First-principles data

stannite-type copper zinc tin selenide, Zr<sub>Sn</sub> center, 1 out of 5
functional: r2SCAN+D3(BJ)
substitution energy: -2.33 eV

Hf<sub>4</sub>Se<sub>8</sub>Te<sub>2</sub>Zr (Cm, no. 8), two-dimensional crystal, 2 ML
functional: rVV10
cleavage energy: 0.40 J/m2

B<sub>2</sub>Fe<sub>3</sub> (P4/mbm, no. 127), (101) facet, 7.5-Å-thick slab
functional: r²SCAN
calculated band gap: 0.00 eV

pentaniobium trisilicide (Nb<sub>5</sub>Si<sub>3</sub>) (Fmmm, no. 69), Fe<sub>Si</sub> center (site 1 of 3), 1 out of 12
functional: r²SCAN
density of states within about 0.4 eV of the Fermi level: 0.410 states/eV per atom
spin polarisation near the Fermi level: -11.44 %
net spin moment of the cell: 3.201 μB
largest spin moment on one atom: 2.916 μB

In2Ga3Al3Sb8 (P1), As substituting for Sb (site 6 of 8), 1 in 16
functional: r2SCAN0
calculated widest gap near the Fermi level: 1.458 eV
calculated gap between filled and empty levels: 1.458 eV

SbSr<sub>2</sub> (I4/mmm, no. 139), (100) facet, 4.9-Å-thick slab
functional: HSE
ionization potential: 2.42 eV

Al<sub>3</sub>As<sub>7</sub>Ga<sub>3</sub>In (R3m, no. 160), neutral Al<sub>As</sub> center (site 3 of 7), supercell of 42 atoms
functional: GGA-PBEsol
remark: doubtful: it relaxed to a cell whose proportions differ from the given one's by over 8%
net spin moment of the cell: 1 μB
largest spin moment on one atom: 0.127 μB

BaO<sub>5</sub>RhSr<sub>2</sub> (Immm, no. 71), (100) facet, 7.6-Å-thick slab
functional: HSE
remark: doubtful: it includes the strain energy of another functional's geometry
surface energy: 0.86 J/m2

Al<sub>3</sub>As<sub>5</sub>Ga<sub>3</sub>P (P1, no. 1), neutral Ga<sub>Al</sub> center (site 2 of 3), 24-atom cell, chemical potentials of the pure elements
functional: GGA-PBEsol
formation energy: 0.26 eV

PtSnTe (Pca2<sub>1</sub>, no. 29)
functional: PET-OMAD-S (machine-learned potential)
lowest optical phonon at the zone centre (negative if imaginary): 63.23 cm⁻¹

As<sub>2</sub>BaO<sub>8</sub>Ti (C2/m, no. 12), neutral Va<sub>As</sub> center, supercell of 36 atoms
functional: HSE
calculated widest gap near the Fermi level: 3.186 eV
calculated gap between filled and empty levels: 3.186 eV
net spin moment of the cell: 1 μB
largest spin moment on one atom: 0.318 μB

O<sub>6</sub>RhSr<sub>3</sub>Y (R-3c, no. 167)
functional: HSE
lattice constant a: 9.764 Å
lattice constant c: 11.30 Å

CuNb2O6 (P-1), (100) surface, 10.9 Å film
functional: PBEsol+DMFT
remark: not the ground state
largest lasting moment of a d shell in the paramagnet: 0.845 μB
largest instantaneous moment of a d shell: 0.940 μB

C<sub>2</sub>TaTi<sub>3</sub> (P6<sub>3</sub>/mmc, no. 194)
functional: r²SCAN
density of states within about 0.4 eV of the Fermi level: 0.576 states/eV per atom

Cd<sub>4</sub>MgS<sub>8</sub>Zn<sub>3</sub> (P3m1, no. 156), In<sub>Zn</sub> center (site 3 of 3), dopant: In, 11.1%
functional: r²SCAN
lattice constant a: 4.032 Å
lattice constant c: 26.41 Å
mean distance from the doped site to its 4 nearest neighbours: 2.613 Å
change in volume per atom: 1.845 %

MoIr (P4/mmm), (110) surface, 5.8 Å film
functional: HSE
calculated band gap: 0.00 eV
expt.: bulk MoIr (Pmma): band gap = 0 eV (a metal, no gap)